Simulation summary

crystal  space group  case  method  remark  mean electron effective mass [m_e]  expt.
ScCu3In2O6  C2/m  -  PBEsol+U  -  0.48  -
Sc4AlN5  Immm  -  r2SCAN+rVV10  doubtful  0.29  -
ZrSiO4  C2  -  DFT-PBEsol  -  0.67  -
PbMgSeTe  R3m  -  DFT-PBE  -  0.23  -
sodium hexachloroniobate  -  two-dimensional (2D) nanosheet  DFT-PBE  -  1.90  -
In5Al3N8  C2/m  -0.5% biaxial strain in the (010) plane  SCAN  -  0.17  -
silicon dioxide  Ama2  (100) biaxial strain, ε = +2%  DFT-PBEsol  -  0.57  SiO2 (amorphous): electron mass = 0.5 m_e (film, tunnelling effective mass, thermally grown thin oxide, Fowler-Nordheim tunnelling)
CaZn2S2Te  Imm2  -  PBEsol+D3  -  0.18  -
SnGe3SeTe3  Cm  -  DFT-PBE  doubtful: the gap is so narrow that the bands may be inverted  0.21  -
ZrHfO4  P4/mmm  -  DFT (r2SCAN)  doubtful  0.92  -
Ca2Br3Cl  Pm  -  DFT-PBEsol  -  0.72  -
PZT 50/50  Fm-3m  -  mBJ  -  0.92  -